Relaxed structures from a DFT study of cyclo[C(CH3)(SiCl)CHCHCHCH] adsorbed on Si-terminated HfSi(210) (axes b < c < a)

They can include metastable forms and reference structures, such as a clean host or a free molecule. Learned potentials proposed many of the starting structures, and made any amorphous part.

A slab (C6ClH7Hf24Si25), relaxed in rev-vdW-DF2 with the first 20 atoms held:
63
Lattice="11.48 0 0 -4.7718 9.3161 0 0 0 25" pbc="T T F"
Si 0.788 1.233 6
Si 4.815 4.577 6
Si -1.598 5.891 6
Si 2.429 9.235 6
Hf 9.566 1.217 6.156
Hf 3.223 2.393 6.156
Hf 7.18 5.875 6.156
Hf 0.837 7.051 6.156
Hf 6.514 2.595 6.669
Hf 0.172 3.771 6.669
Hf 4.129 7.253 6.669
Hf -2.214 8.428 6.669
Si 4.923 0.411 6.825
Si 8.95 3.754 6.825
Si 2.537 5.069 6.825
Si 6.564 8.412 6.825
Si 2.329 3.303 8.543
Si 7.395 4.618 8.543
Si -0.057 7.961 8.543
Si 5.009 9.276 8.543
Hf 4.685 4.621 8.749
Hf 0.738 1.113 8.76
Hf -1.644 5.766 8.758
Hf 2.302 9.273 8.758
Hf 4.033 1.337 9.235
Hf 9.175 2.486 9.248
Hf 1.65 5.994 9.224
Hf 6.789 7.139 9.249
Si 6.449 2.53 9.35
Si -2.312 8.418 9.342
Si 0.066 3.765 9.389
Si 4.075 7.18 9.397
Hf 2.238 3.316 11.206
Hf 7.386 4.533 11.183
Hf -0.153 8.045 11.171
Hf 5.007 9.197 11.19
Si -0.157 2.079 11.345
Si 4.962 3.324 11.296
Si -2.521 6.739 11.31
Si 2.602 8.038 11.338
Hf 1.602 0.091 11.622
Hf 6.733 1.261 11.625
Hf -0.793 4.749 11.764
Hf 4.355 5.897 11.799
Si 1.534 6 11.91
Si 4.001 1.201 12.057
Si 9.035 2.526 12.057
Si 6.691 7.214 12.058
Si 2.15 4.435 13.537
H -2.178 5.737 14.133
Cl 4.152 5.519 14.347
H -0.775 3.483 14.42
C -1.121 5.671 14.398
C -0.384 4.5 14.492
C -0.309 6.775 14.862
H -0.616 7.82 14.851
C 0.961 4.823 15.068
C 0.898 6.289 15.28
H 1.733 6.872 15.665
H 1.439 2.891 15.973
C 1.407 3.955 16.253
H 2.409 4.249 16.597
H 0.703 4.074 17.091

A slab (C6ClH7Hf24Si25), relaxed in rev-vdW-DF2 with the first 20 atoms held:
63
Lattice="11.48 0 0 -4.7718 9.3161 0 0 0 25" pbc="T T F"
Si 0.788 1.233 6
Si 4.815 4.577 6
Si -1.598 5.891 6
Si 2.429 9.235 6
Hf 9.566 1.217 6.156
Hf 3.223 2.393 6.156
Hf 7.18 5.875 6.156
Hf 0.837 7.051 6.156
Hf 6.514 2.595 6.669
Hf 0.172 3.771 6.669
Hf 4.129 7.253 6.669
Hf -2.214 8.428 6.669
Si 4.923 0.411 6.825
Si 8.95 3.754 6.825
Si 2.537 5.069 6.825
Si 6.564 8.412 6.825
Si 2.329 3.303 8.543
Si 7.395 4.618 8.543
Si -0.057 7.961 8.543
Si 5.009 9.276 8.543
Hf 4.69 4.611 8.742
Hf 0.735 1.104 8.769
Hf -1.639 5.764 8.754
Hf 2.307 9.265 8.75
Hf 4.029 1.349 9.233
Hf 9.186 2.488 9.243
Hf 1.646 5.995 9.231
Si 6.462 2.522 9.342
Si 0.08 3.755 9.344
Hf 6.797 7.148 9.258
Si 4.078 7.16 9.426
Si -2.309 8.431 9.376
Hf 2.249 3.357 11.179
Hf 7.441 4.487 11.173
Hf -0.117 8.02 11.172
Hf 4.974 9.198 11.203
Si -0.123 2.091 11.328
Si 4.973 3.354 11.305
Si -2.441 6.727 11.309
Si 2.565 7.977 11.331
Hf 6.761 1.253 11.618
Hf -0.783 4.723 11.623
Hf 1.622 0.073 11.75
Si 4.035 1.244 12.022
Si 1.555 5.88 12.028
Hf 4.349 5.904 11.952
Si 6.795 7.029 11.985
Si 9.065 2.545 12.065
Si 6.003 8.661 13.438
H -1.247 8.762 14.24
Cl 4.318 5.637 14.341
H 1.516 1.205 14.446
C 1.437 0.119 14.538
C -2.273 8.527 14.517
C -2.725 7.268 15.032
H -2.123 6.362 15.081
C 6.958 8.748 15.139
C 7.443 7.386 15.416
H 10.539 1.139 15.791
H 6.81 6.599 15.824
C 10.897 0.174 16.181
H 5.248 8.895 16.472
H 0.025 0.368 17.078

A slab (C6ClH7Hf24Si25), relaxed in rev-vdW-DF2 with the first 20 atoms held:
63
Lattice="11.48 0 0 -4.7718 9.3161 0 0 0 25" pbc="T T F"
Si 0.788 1.233 6
Si 4.815 4.577 6
Si -1.598 5.891 6
Si 2.429 9.235 6
Hf 9.566 1.217 6.156
Hf 3.223 2.393 6.156
Hf 7.18 5.875 6.156
Hf 0.837 7.051 6.156
Hf 6.514 2.595 6.669
Hf 0.172 3.771 6.669
Hf 4.129 7.253 6.669
Hf -2.214 8.428 6.669
Si 4.923 0.411 6.825
Si 8.95 3.754 6.825
Si 2.537 5.069 6.825
Si 6.564 8.412 6.825
Si 2.329 3.303 8.543
Si 7.395 4.618 8.543
Si -0.057 7.961 8.543
Si 5.009 9.276 8.543
Hf 4.69 4.611 8.742
Hf 0.735 1.104 8.769
Hf -1.639 5.764 8.754
Hf 2.307 9.265 8.75
Hf 4.029 1.349 9.233
Hf 9.186 2.488 9.244
Hf 1.646 5.994 9.231
Si 6.462 2.522 9.342
Si 0.08 3.754 9.344
Hf 6.796 7.148 9.256
Si 4.078 7.159 9.425
Si -2.309 8.431 9.377
Hf 2.25 3.356 11.179
Hf 7.442 4.486 11.173
Hf -0.117 8.02 11.172
Hf 4.974 9.197 11.203
Si -0.123 2.091 11.328
Si 4.973 3.354 11.304
Si -2.44 6.727 11.309
Si 2.565 7.976 11.331
Hf 6.76 1.253 11.618
Hf -0.783 4.722 11.623
Hf 1.621 0.072 11.751
Si 4.034 1.244 12.021
Si 1.555 5.88 12.028
Hf 4.35 5.904 11.951
Si 6.796 7.026 11.981
Si 9.065 2.544 12.066
Si 6.004 8.653 13.437
H -1.247 8.78 14.239
Cl 4.322 5.638 14.34
C 1.431 0.111 14.543
H 1.499 1.198 14.461
C -2.271 8.53 14.512
C -2.71 7.261 15.016
H -2.098 6.361 15.056
C 6.959 8.722 15.138
C 7.458 7.362 15.401
H 10.523 1.093 15.815
H 6.832 6.565 15.8
C 10.895 0.129 16.192
H 5.256 8.836 16.483
H 0.026 0.32 17.087

A slab (C6ClH7Hf24Si25), relaxed in rev-vdW-DF2 with the first 20 atoms held:
63
Lattice="11.48 0 0 -4.7718 9.3161 0 0 0 25" pbc="T T F"
Si 0.788 1.233 6
Si 4.815 4.577 6
Si -1.598 5.891 6
Si 2.429 9.235 6
Hf 9.566 1.217 6.156
Hf 3.223 2.393 6.156
Hf 7.18 5.875 6.156
Hf 0.837 7.051 6.156
Hf 6.514 2.595 6.669
Hf 0.172 3.771 6.669
Hf 4.129 7.253 6.669
Hf -2.214 8.428 6.669
Si 4.923 0.411 6.825
Si 8.95 3.754 6.825
Si 2.537 5.069 6.825
Si 6.564 8.412 6.825
Si 2.329 3.303 8.543
Si 7.395 4.618 8.543
Si -0.057 7.961 8.543
Si 5.009 9.276 8.543
Hf 0.739 1.105 8.764
Hf 4.687 4.611 8.752
Hf -1.64 5.766 8.758
Hf 2.307 9.269 8.752
Hf 4.024 1.342 9.243
Hf 9.18 2.491 9.243
Hf 1.645 5.994 9.236
Hf 6.793 7.141 9.228
Si 6.452 2.522 9.347
Si 0.079 3.755 9.345
Si 4.067 7.172 9.402
Si -2.31 8.427 9.386
Hf 2.244 3.354 11.179
Hf 7.422 4.491 11.168
Hf -0.12 8.015 11.179
Hf 4.983 9.191 11.218
Si -0.139 2.086 11.329
Si -2.443 6.729 11.327
Si 2.56 7.982 11.323
Si 4.964 3.347 11.352
Hf 6.754 1.253 11.62
Hf -0.776 4.726 11.625
Hf 1.573 0.089 11.757
Hf 4.354 5.927 11.81
Si 6.773 7.044 11.902
Si 4.012 1.213 12.041
Si 1.579 5.873 12.043
Si 9.059 2.545 12.062
Si 5.653 8.294 13.536
H -2.475 8.635 14.098
H 1.94 1.963 14.364
Cl 4.335 6.466 14.376
C -3.395 9.144 14.419
C 1.235 1.188 14.66
H 7.696 6.381 15.078
C 6.958 8.423 15.067
C 0.037 1.406 15.421
C 10.966 0.185 15.729
H -0.364 2.381 15.693
C 7.271 7.116 15.779
H 6.373 6.676 16.228
H 10.061 0.01 16.313
H -3.474 7.3 16.579

A slab (C6ClH7Hf24Si25), relaxed in rev-vdW-DF2 with the first 20 atoms held:
63
Lattice="11.48 0 0 -4.7718 9.3161 0 0 0 25" pbc="T T F"
Si 0.788 1.233 6
Si 4.815 4.577 6
Si -1.598 5.891 6
Si 2.429 9.235 6
Hf 9.566 1.217 6.156
Hf 3.223 2.393 6.156
Hf 7.18 5.875 6.156
Hf 0.837 7.051 6.156
Hf 6.514 2.595 6.669
Hf 0.172 3.771 6.669
Hf 4.129 7.253 6.669
Hf -2.214 8.428 6.669
Si 4.923 0.411 6.825
Si 8.95 3.754 6.825
Si 2.537 5.069 6.825
Si 6.564 8.412 6.825
Si 2.329 3.303 8.543
Si 7.395 4.618 8.543
Si -0.057 7.961 8.543
Si 5.009 9.276 8.543
Hf 2.302 9.269 8.749
Hf 0.746 1.107 8.758
Hf 4.692 4.611 8.75
Hf -1.649 5.762 8.766
Hf 4.029 1.335 9.234
Hf 9.177 2.485 9.237
Hf 1.641 6.005 9.236
Hf 6.799 7.149 9.248
Si 4.071 7.182 9.345
Si -2.304 8.409 9.347
Si 6.453 2.511 9.4
Si 0.074 3.77 9.385
Hf 2.261 3.353 11.176
Hf 7.358 4.525 11.207
Hf -0.14 8.006 11.184
Hf 5.037 9.152 11.172
Si -0.06 2.061 11.327
Si 4.939 3.319 11.317
Si 2.581 8.009 11.338
Si -2.513 6.719 11.357
Hf 1.609 0.06 11.625
Hf 4.37 5.911 11.618
Hf 6.739 1.265 11.818
Hf -0.776 4.726 11.765
Si 9.159 2.405 11.927
Si 3.961 1.212 12.039
Si 1.636 5.888 12.027
Si 6.674 7.201 12.062
Si 7.992 3.659 13.538
H 0.938 4.417 14.32
Cl 6.71 1.718 14.363
H -1.32 5.831 14.446
C -0.051 4.019 14.541
C -1.23 4.746 14.546
H 0.421 1.877 15.045
C -0.316 2.678 15.004
C 9.158 3.874 15.094
C 9.847 2.586 15.349
H 9.334 1.702 15.726
H 7.849 5.409 15.936
C 8.338 4.473 16.246
H 7.558 3.772 16.575
H 8.995 4.691 17.103
